Computed values

We ran ωB97X-D3(BJ) on gaseous IrCp(CO)(PMe3) (name: carbonyl(cyclopentadienyl)(trimethylphosphine)iridium) and found that its zero-point vibrational energy is 5.710 eV.